Simulation summary

β-Si3N4 (P63/m), Rh on Si's site, charge -1, spin 1, about C1 symmetry, nucleus: N with 2 Si at 1.65 to 1.66 Å and 1 Rh at 2.05 Å, 2.05 Å from the atom with the most spin by hybrid DFT (HSE06) -> nitrogen-14 hyperfine interaction tensor eigenvalue closest to zero 10.5 MHz, intermediate-magnitude principal value of the ¹⁴N hyperfine tensor 12.5 MHz, A(¹⁴N) principal value (largest in magnitude) 21.6 MHz, core-polarization contribution to the ¹⁴N isotropic hyperfine coupling constant -3.70 MHz
BN (F-43m), interstitial B, charge -1, Cs but nearly C2v symmetry, local vibrational mode: the 2nd highest of 3, mostly of atoms other than the defect's B by DFT (r2SCAN) -> Δω_harm (¹¹B→¹⁰B at defect B) 1.2 1/cm, isotopic shift in harmonic frequency on replacing ¹⁴N with ¹⁵N at a site 1.32 Å from the defect's B -28.1 1/cm
β-Ga2O3, Ir at the Ga position, charge +2, spin 1, on the Ga site with 6 O at a mean 2.00 Å, about Cs symmetry, nucleus: O with 1 Ir at 1.93 Å and 3 Ga at 1.94 to 2.22 Å, 1.93 Å from the atom with the most spin by hybrid DFT (HSE06) -> site-projected net spin of p character (PAW sphere) 0.070 electrons
RuAl(110) with 9.0 F per nm² on the terrace, etch step *RuF4 + *F → RuF5(g) (the Ru is an adatom, and takes F from the terrace), 1.00 nm^2 surface supercell by RPBE//r2SCAN+rVV10 (remark: not checked against measurements; includes a rearrangement of the surface; its electronic state is in doubt; other bonds change too; r2SCAN+rVV10's magnetism here may be an artefact) -> activation barrier relative to the initial state 0.53 eV, reverse barrier from the adsorbed products 0.00 eV
monoclinic HfO2, Ca at the Hf position, charge -1, spin 1/2, about C1 symmetry, nucleus: Hf with 7 O at 2.04 to 2.22 Å, 2.2 Å from the atom with the most spin by DD-PBE0 on HSE06 geometries (remark: this charge is never the stable one; the isotropic part lacks core polarization) -> ¹⁷⁷Hf isotropic hyperfine parameter a_iso -15.6 MHz, ¹⁷⁷Hf anisotropic hyperfine parameter b (A∥ = a + 2b) -0.67 MHz
amorphous In-Ga-Zn oxide (In:Ga:Zn = 2:1:2), In atom (bonded to 6 O; 3.95 Å from the defect) at two interstitial H from a split H2 (charge 0; as one H on metal and a hydroxyl; the metals nearest to either H are Zn at 1.6 Å, In at 2.7 Å, In at 2.8 Å, Zn at 2.8 Å and In at 3.1 Å) by LAK on r2SCAN geometries (remark: such values missed their lab check, which had only other elements; a learned potential made the glass) -> ¹¹⁵In quadrupolar coupling constant C_Q 167 MHz
bare MgO(100), ordered monolayer of the sulfonic acid C10H5F17O3S (R-SO3H → RSO3* + H*, R = 1H,1H,2H,2H-perfluorodecyl, H* on a surface anion), 2.84 molecules per nm², 1 per cell by rev-vdW-DF2 (remark: this kind of calculation missed its lab check) -> z_max(molecules) − z_max(uncoated surface), excluding H atoms 14.1 Å
gaseous BBr3(SMe2), name: tribromo(dimethyl sulfide)boron by binary-encounter-Bethe (BEB) theory on Hartree-Fock orbitals with an ωB97M-V threshold (remark: this method missed its lab check) -> maximum total ionisation cross section by electron impact 22.5 Å²
amorphous In-Ga-Zn-O (In:Ga:Zn = 2:3:1), Ga atom (bonded to 4 O; 3.95 Å from the defect) at an O vacancy holding one H (charge +1; as H on metal; the missing O was bonded to 2 Ga and 1 Zn; nearest metals Ga at 1.7 Å, Zn at 2.2 Å, Ga at 2.2 Å, Zn at 2.8 Å and Ga at 3.2 Å) by DFT (r2SCAN) (remark: such values missed their lab check; a learned potential made the glass; includes a lasting rearrangement of the glass) -> nuclear quadrupole coupling constant C_Q of ⁷¹Ga 13.3 MHz, electric-field-gradient (EFG) asymmetry η 0.53
pristine In0.5Ga0.5As(110), O atom (in O2; bonded to O, and to As of the surface) of reacted O3 (split into O2 (on As and Ga) and O (on As and Ga)), coverage = 0.69/nm2 by HSE06 ΔSCF on r2SCAN+rVV10 geometries (remark: not checked against measurements; the alloy is an ordered stand-in; other products may be lower; less sure, as electrons probably drifted into a level that the hole pulls down) -> ΔBE(O 1s) vs. O bonded to O in O3(g) -5.16 eV
3C-SiC (F-43m), native Si interstitial, 3C polytype, charge +2, spin 1, about C3v symmetry, nucleus: C with 4 Si at 1.88 to 1.89 Å, 5.67 Å from the atom with the most spin, mean of 9 alike by hybrid DFT (HSE06) (remark: the ground state is unsure; the cell is far too small for this state) -> ¹³C hyperfine A-tensor eigenvalue closest to zero 7.64 MHz, principal ¹³C hyperfine coupling constant of intermediate magnitude 7.67 MHz, ¹³C hyperfine tensor eigenvalue with the largest absolute value 7.77 MHz, core-polarization correction to the ¹³C Fermi-contact hyperfine coupling 0.40 MHz
amorphous In-Ga-Zn-O (In:Ga:Zn = 1:3:2), In atom (bonded to 5 O; 3.36 Å from the defect) at interstitial H (charge +1; as a hydroxyl; nearest metals Ga at 2.4 Å, Ga at 2.5 Å, Ga at 2.5 Å, Zn at 2.6 Å and In at 3.1 Å) by DFT (r2SCAN) (remark: such values missed their lab check, which had only other elements; a learned potential made the glass) -> ¹¹⁵In quadrupolar coupling constant C_Q 290 MHz, electric-field-gradient (EFG) asymmetry η 0.31
Co diffusion along the Σ19 (331)[1-10] symmetric tilt grain boundary in fcc Cu by DFT-PBEsol (remark: the same calculation in r2SCAN missed its lab check) -> segregation energy relative to the most stable site in bulk Cu (negative = favourable) 0.00 eV
Nb:MgZnO2 (Pmc2₁) at [Nb] = 6.6×10²⁰ cm⁻³, i.e. 3.12% of the Mg sites, ordered alloy phase, periodic dopants in the neutral charge state, undoped r2SCAN lattice vectors, spin-orbit effects omitted by LAK on r2SCAN geometries (remark: not checked against measurements) -> doped-to-undoped band velocity ratio at the Fermi surface, corrected for supercell band folding 0.99, fraction of spectral weight remaining in the unfolded band at the Fermi surface (FS) 98 %, Nb band character at E_F 1.1 %, percentage contribution of the replaced atom to the undoped band at the Fermi level 0.3 %
the reaction H2* → 2 H* on Si-terminated NiSi2(111) precovered with 7.8 H per nm², 1.15 nm² cell by rev-vdW-DF2 (remark: DFT didn't follow the whole path) -> length of the breaking H-H bond at the TS 1.20 Å, ν_imag of the transition state (magnitude, slab frozen) 774 1/cm, Q_ads^TS (Bader, net) -0.24 e, ΔE_ZPE‡ for the forward reaction 0.02 eV
hydroxylated α-Al2O3(0001) (15.3 bridging OH/nm²), Cl atom (in Cl2OV; bonded to V; accepting an H bond from O; Cl-V 2.24 Å) of the adsorbed product of the step O-H* + VOCl3 → O-VOCl2* + HCl, coverage = 0.73/nm2 by r2SCAN+rVV10 (remark: the product may have lower forms) -> length of the hydrogen bond accepted from oxygen, measured between H and the acceptor 2.35 Å, height h above the top non-H atom of the adsorbate-free slab 2.7 Å